Stillinger-Weber (force field) gives CdHgS$_{2}$ (P3m1, no. 156) (+1.6% biaxial strain in the (10-10) plane) (remark: without LO-TO splitting) a maximum zone-center phonon frequency (no LO-TO splitting) of 365 cm^-1.